Computed values

According to DFT (LDA), Tm2In [P63/mmc] (compare: mixture) (remark: 4f moments left out) has a largest moment on an atom in LDA of 0.00 μB.